Within rev-vdW-DF2, Ru(hfac) adsorbed on Ru(0001) (hfac: hexafluoroacetylacetonate) is found to have a q_Bader(ads) of -1.00 e, a ΔΦ upon adsorption (1 adsorbate per 1.59 nm²) of 0.05 eV and a highest harmonic vibrational frequency of the adsorbate of 3045 cm-1.
Within ωB97M-V//ωB97X-D3(BJ), gaseous MoCl(NH2) (name: amidochloromolybdenum) (remark: a ground state's spin is unsure) is found to have a Mo 4d weight in the excess-electron MO of the relaxed anion of 65 %, a N 2p weight in the excess-electron MO of the relaxed anion of 22 %, a Cl 3p weight in the excess-electron MO of the relaxed anion of 7 %, a residual weight of the relaxed anion's extra-electron orbital after projecting out the occupied free-atom shells of 5 % and a r_rms (added-electron orbital, anion at its optimized geometry) of 1.7 angstrom.
Within ωB97X-D3(BJ), gaseous IrO2F2 (name: difluorodioxoiridium) is found to have an angle O-Ir-O of 114 deg.
Within r2SCAN with semicore states, an O atom (bonded to 3 In and 1 Ga at 1.89 to 2.32 Å) in amorphous In-Ga-Zn oxide (In:Ga:Zn = 3:1:2) (defect-free, quenched sample 6) (remark: such values missed their lab check; a learned potential made the glass) is found to have a ¹⁷O quadrupolar coupling constant C_Q of 1.61 MHz.
Within HSE06, interstitial W (W(i)) in monoclinic HfO2 (charge -3, spin 1/2, about C1 symmetry, nucleus: O with 4 Hf at 2.18 to 2.29 Å and 1 W at 2.23 Å, 2.23 Å from the atom with the most spin) (remark: this charge is never the stable one) is found to have a ¹⁷O Fermi contact term of -41.5 MHz, an A_dip(¹⁷O) (A∥ = A_iso + 2A_dip) of -3.53 MHz, a quadrupolar coupling constant χ of oxygen-17 of -1.91 MHz, an EFG asymmetry parameter η of 0.26, a spin density integrated over the atom's Voronoi cell of 0.024 electrons and a s-orbital spin population in the atom's PAW sphere of 0.004 electrons.
Within r2SCAN with semicore states, an O atom (bonded to 1 In, 1 Ga and 1 Zn at 1.84 to 2.19 Å) in a-InGaZnO4 (non-defective cell, melt-quench realization 2) (remark: such values missed their lab check; a learned potential made the glass) is found to have a ¹⁷O quadrupolar coupling constant C_Q of 4.76 MHz.
An O atom (bonded to 3 Ga; 3.22 Å from the defect) at an O vacancy holding one H (charge -1; as H on metal; the missing O was bonded to 3 Ga; nearest metals Ga at 1.6 Å, Ga at 1.9 Å, Ga at 2.4 Å, Ga at 3.2 Å and Ga at 3.5 Å) in a-Ga2O3 was studied in r2SCAN (remark: not checked against measurements; a learned potential made the glass; metals trap two of the electrons, and in HSE06 such forms are almost never as stable as charge +1; without the cell's charged background, about 0.2 eV higher per unit of positive charge; with the core hole its sign may differ), where its O 1s binding energy shift without final-state effects, relative to the O average in the defect-free film equals 0.12 eV and its initial-state contribution to the O 1s binding energy shift, referenced to the same atom with no defect present equals 0.06 eV.
Within optB88-vdW//rev-vdW-DF2, CHCHO(a) → CCHO(a) + H(a) on the Mo(321) facet (remark: the same calculation in rev-vdW-DF2 missed its lab check) is found to have an activation energy (Ea) relative to the adsorbed reactant state of 0.47 eV.
the transition state of the gas-phase protolysis Rh(Me-amd)(CO)2 + CH3OH → Rh(CH3O)(CO)2 + HMe-amd (singlet path; HMe-amd: N,N'-dimethylacetamidine, Me-amd: N,N'-dimethylacetamidinate) was studied in ωB97X-D3(BJ), where its magnitude of ν_imag equals 109 cm-1 and its Hirshfeld charge of the first reactant fragment equals -0.01 e.
a pair of neutral Xe and Lu atoms in vacuum (most stable electronic state found within the spin-unrestricted approach) was studied in scalar-relativistic ωB97M-V (remark: unlike r2SCAN's), where its net unpaired electron count at an internuclear distance of 0.4 Å equals 3 and its net unpaired electron count at an internuclear distance of 1.5 Å equals 1.
A Mg-for-Al substitution (MgAl) in Y3Al5O12 garnet (Wyckoff 16a site, 6-fold coordinated by O, mean neighbour distance 1.92 Å) was studied in DD-RSH-CAM (remark: this method missed its lab check), where its maximum stable charge state, q_max equals 1 e and its lowest value of q among the stable charge states equals -1 e.
polar orthorhombic (Pca21) HfO2 with Sr on 6.25% of the cation sites and compensating vacancies on 3.12% of the O sites (fully relaxed (zero stress), one Hf30Sr2O62 SQS realization, single ferroelectric domain, Voigt axes 1 ∥ long lattice vector and 3 ∥ P counted from fluorite) was studied in r2SCAN (remark: not checked against measurements), where its C11 equals 346 GPa, its C22 equals 358 GPa, its C33 equals 366 GPa, its C23 equals 118 GPa, its C13 equals 105 GPa and its C12 equals 131 GPa.
Within PBEsol, wurtzite AlN with Zn on 16.7% of the cation sites and Hf on 16.7% of the cation sites ((0001) film at 0% biaxial strain, one quasi-random Al32Zn8Hf8N48 cell) (remark: the same calculation in r2SCAN+rVV10 missed its lab check) is found to have a high-frequency dielectric constant perpendicular to the c axis of 5.54 and an ion-clamped dielectric constant parallel to c of 5.82.
Within scalar-relativistic r2SCAN, a pair of neutral F and Rh atoms in vacuum (lowest electronic state found, head-on collision, vs. center-of-mass energy) (remark: not checked against measurements) is found to have a r_min at 1 eV of 1.434 angstrom, a r_min at 3 eV of 1.381 angstrom, a r_min at 10 eV of 1.260 angstrom, a r_min at 30 eV of 1.092 angstrom, a r_min at 100 eV of 0.864 angstrom and a r_min at 300 eV of 0.661 angstrom.
Within r2SCAN, interstitial Ni (Ni(i)) in bixbyite In2O3 (space group Ia-3) (remark: a lower state may be missing) is found to have an unpaired electron count at charge +4 of 0.0, an unpaired electron count at charge +3 of 1, an unpaired electron count at charge +2 of 2, a m_loc(Ni), q = +3, PAW-sphere projection of 0.87 Bohr magnetons and a m_loc(Ni), q = +2, PAW-sphere projection of 1.57 Bohr magnetons.
A surface Al atom (bonded to 3 O, and to F of the adsorbate; 0.2 Å above the adsorbate-free surface's top heavy atom) beside intact adsorbed CF4 on clean α-Al2O3(0001) (surface concentration Γ = 0.73 nm⁻²) was studied in r2SCAN ΔSCF on r2SCAN+rVV10 geometries (remark: its lab check passed, but had no case like this), where its Al 2p3/2 BE shift from the substrate signal equals 0.40 eV, its Al 2p3/2 initial-state shift vs. the substrate line equals -0.10 eV and its final-state component of the Al 2p3/2 CLS (referenced to the substrate line) equals 0.50 eV.
Within LC-ωPBE-D3(BJ)/SMD//B3LYP-D4, the reaction in which HO2⁻ in water oxidizes the silicon–silicon bond of the Si model cluster SiHF2-SiH3 (extra explicit H2O: 3, etchant: 1 mol/L, reaction type: multistep oxidation) (remark: this method missed its lab check; another path, with a much lower barrier, may be taken instead) is found to have a Gibbs free energy of activation ΔG‡ at 25 °C for the greatest climb from the reactants or any previously reached minimum of 52.2 kJ/mol and a log10 of the Eyring rate constant per bond (s⁻¹) at 25 °C and 1 M etchant of 3.7.
An isolated 1.16 nm thick (100) slab of Ir (space group Fm-3m) (6 atomic layers thick, top surface covered by an ordered oxygen overlayer at 6.7 atoms nm⁻²) was studied in PBEsol on rescaled r2SCAN geometries (remark: not checked against measurements), where its adsorption energy per O atom relative to ½ O2 (negative = bound, no ZPE) equals -2.04 eV.
Within r2SCAN, the 180° domain wall on the (31-40) plane in wurtzite ZnS (IDB* wall with one kink per 3.5 unit cells, moving by kink propagation, +4% biaxial strain in the basal plane) (remark: not checked against measurements) is found to have a domain wall energy of 120.8 mJ/m², a domain-wall motion barrier per unit wall area of 50.7 mJ/m² and a change in polarization across the domain wall of 116.1 μC/cm2.
Ca on Ge's site in zinc-blende GeSi (space group F-43m) was studied in r2SCAN with HSE06 band edges (remark: not converged with the cell's size; unreliable, as a larger cell changes the relaxation energy greatly), where its average phonon energy for hole capture in charge state -2 equals 22 meV.
inward diffusion of H at the Si-terminated NiSi2(111) surface (the most weakly bound atom of an adsorbed layer of 9.8 H atoms/nm² (5 per cell), with the others left on the surface, from its most stable site up to 2.58 Å deep to that 2.58 to 5.16 Å deep) was studied in rev-vdW-DF2 (remark: not checked against measurements), where its Ea (overall, without ZPE) equals 0.45 eV, its ZPE correction to Ea equals 0 eV and its frequency prefactor evaluated at 300 °C equals 7.9e+12 s⁻¹.
the midpoint of the γ-line for 1/6[11-2] slip on (111) in a disordered fcc Cu0.833Zn0.167 solid solution (unsegregated) was studied in r2SCAN (remark: rough), where its rigid-body expansion along the fault-plane normal equals 0.06 angstrom.
The reaction [C4H12NSi]* + Ru(tmm)(CO)3 → [C4H12NSi]Ru(tmm)(CO)2* + CO (Ru(tmm)(CO)3 = tricarbonyl(trimethylenemethane)ruthenium) at a full inhibitor layer of bis(dimethylamino)dimethylsilane (bound by SiMe2(NMe2)2 + H* → SiC4H12N* + C2H7N; 3.1 per nm²) on a-Ta2O5 with a surface OH coverage of 4.7 per nm² (surface cell area 1.27 nm²) was studied in r2SCAN+rVV10 (remark: an unconfirmed saddle; one patch of a glass that a learned potential made; the slab has a lower form), where its transition-state Ru–N distance (reacting atoms) equals 2.93 angstrom and its transition-state Ru–C distance (reacting atoms) equals 2.77 angstrom.
Within harmonic transition-state theory on r2SCAN+rVV10//rev-vdW-DF2, Pt(CH3)2(ads) → Pt(CH3)(ads) + CH3(ads) on PtSi(011) with Si termination, axes b < a < c (remark: the same calculation in rev-vdW-DF2 missed its lab check on barriers; the barrier may be too low, as DFT didn't follow the whole path; an earlier saddle may be higher) is found to have a log10 kb (s⁻¹ per site, unit coverages) at 300 °C of 4.3.
The reaction Hf(acac)2* + F* + Hacac(g) → Hf(acac)3* + HF(g) at a top Hf atom (originally bonded to 6 F) on (100)-oriented HfF4 surface (1.52 nm² supercell) was studied in RPBE//r2SCAN+rVV10 (remark: not checked against measurements; a state may be metastable), where its energy of reaction for ligand uptake equals 2.43 eV.
Within r2SCAN on HSE06 geometries, antisite N on the Si sublattice (NSi) in β-Si3N4 (charge -2, spin 1/2, about C1 symmetry, nucleus: N with 1 N at 1.43 Å and 2 Si at 1.73 to 1.78 Å, 1.43 Å from the atom with the most spin) is found to have a ¹⁴N NQCC of 4.20 MHz and a spin density integrated over the atom's Voronoi cell of 0.066 electrons.
Within DD-r2SCAN, interstitial Ag in α-quartz SiO2 (space group P3221) (in its lowest form at each charge) (remark: the supercell may bias an open shell's anisotropy; not checked against measurements) is found to have a linear strain dependence of the formation energy under in-plane biaxial tension on (001), defect charge +2, Fermi level pinned at the valence band edge of -49 meV/%, a strain derivative of the defect formation energy for uniaxial stress along [100] (tensile strain positive), charge state +2, EF at the VBM, minimum over defect orientations of -41 meV/% and a strain coefficient of the formation energy (tension positive) for uniaxial loading along [100] with free lateral relaxation, most positive over orientations, charge +2, Fermi level at EV of 19 meV/%.
Within ωB97M-V//ωB97X-D3(BJ), gaseous SiHFI2 (name: fluorodiiodosilane) is found to have an I 5p weight in the excess-electron MO of the relaxed anion of 43 %, a Si 3p weight in the excess-electron MO of the relaxed anion of 26 %, a Si 3s weight in the excess-electron MO of the relaxed anion of 22 % and a r_rms (added-electron orbital, anion at its optimized geometry) of 2.5 angstrom.
gaseous SnCl3(NEt2) was studied in PBE0-D3(BJ), where its r_min(Sn–Cl), centre to ligand equals 2.304 angstrom, its longest Sn-Cl bond length, centre to ligand equals 2.321 angstrom, its Sn-N bond distance, center to ligand equals 2.004 angstrom, its q_IAO of the central Sn equals 1.32 e and its Bader charge of the central Sn atom equals 2.07 e.
A Zn-for-Si substitution (ZnSi) in TiSi2 (space group Fddd) was studied in RPBE on r2SCAN geometries (remark: not checked against measurements), where its heat of solution of zinc (references: bulk Zn and bulk Si) equals 1.06 eV.
Within ωB97M-V//ωB97X-D3(BJ), the gas-phase dissociative electron attachment e⁻ + Se(NHMe)2 → Se(NHMe) + NHMe⁻ (remark: not checked against measurements) is found to have a 0 K thermochemical threshold energy of 1.69 eV.
Within transition-state theory on ωB97M-V, the gas-phase reaction SbH2Cl → SbH + HCl (remark: not checked against measurements; the program warned about an electronic state; the products need a change of spin) is found to have a log10 of the HPL rate constant k∞ in s⁻¹ at 200 °C of -9.0, a log10 of the HPL rate constant k∞ in s⁻¹ at 300 °C of -5.0 and a log10 of the HPL rate constant k∞ in s⁻¹ at 400 °C of -2.2.